When Si–H bond scission by NH2O⁻(aq) in the SiGe model cluster SiH2(GeH3)–H (with 3 extra explicit water molecules and 1 M etchant, via an associative route) is calculated with ωB97M-V/SMD//B3LYP-D4 (remark: this method missed its lab check), the ΔE‡_elec(gas) contribution to ΔG‡ (25 °C) is -4.2 kJ/mol, the continuum solvation correction ΔΔG_solv to the free-energy barrier at 25 °C is 26.5 kJ/mol, the ZPE contribution to ΔG‡ at 25 °C is -1.2 kJ/mol, the thermal enthalpy component of the free energy barrier at 25 °C is -0.3 kJ/mol and the −TΔS contribution to ΔG‡ at 25 °C is 50.1 kJ/mol.